Calculations on interstitial Ni in VTi5C5 (C2/m, no. 12) with PBEsol yield a Ni–host binding energy for a single guest atom of -2.48 eV, a volume occupied by a single inserted Ni atom of 8.8 Å³ and a difference in total cell magnetic moment (with minus without one interstitial Ni atom) of 0.00 μ_B. Calculations on interstitial Ni in HgSb2 (P-3m1, no. 164) with r2SCAN+rVV10 yield a Ni–host binding energy for a single guest atom of -0.22 eV, a volume occupied by a single inserted Ni atom of -0.9 Å³ and a difference in total cell magnetic moment (with minus without one interstitial Ni atom) of 0.00 μ_B. With r²SCAN, we obtain for interstitial Ni in Zr6ZnN4 (Cmcm, no. 63) a Ni–host binding energy for a single guest atom of -2.81 eV, a volume occupied by a single inserted Ni atom of 13.2 Å³ and a difference in total cell magnetic moment (with minus without one interstitial Ni atom) of 0.00 μ_B. Calculations on interstitial Ni in Zr4AlN3 (P63/mmc, no. 194) with r²SCAN yield a Ni–host binding energy for a single guest atom of 0.80 eV, a volume occupied by a single inserted Ni atom of 3.7 Å³ and a difference in total cell magnetic moment (with minus without one interstitial Ni atom) of 0.00 μ_B. Calculations on interstitial Ni in ZnRuO4 (P2/c) with r²SCAN (remark: may include the filling of a band) yield a Ni–host binding energy for a single guest atom of 2.34 eV. With r²SCAN, we obtain for interstitial Ni in Cu4Zr3Ge6 (I4/mmm, no. 139) a Ni–host binding energy for a single guest atom of 0.53 eV, a volume occupied by a single inserted Ni atom of 8.1 Å³ and a difference in total cell magnetic moment (with minus without one interstitial Ni atom) of 0.00 μ_B. With r2SCAN+rVV10, we obtain for interstitial Ni in BeHg3Te4 (P-43m, no. 215) a Ni–host binding energy for a single guest atom of -1.39 eV, a volume occupied by a single inserted Ni atom of 7.1 Å³ and a difference in total cell magnetic moment (with minus without one interstitial Ni atom) of 0.00 μ_B. With r²SCAN, we obtain for interstitial Ni in GaN (gallium nitride) a Ni–host binding energy for a single guest atom of -4.67 eV, a volume occupied by a single inserted Ni atom of 13.3 Å³ and a difference in total cell magnetic moment (with minus without one interstitial Ni atom) of 0.00 μ_B.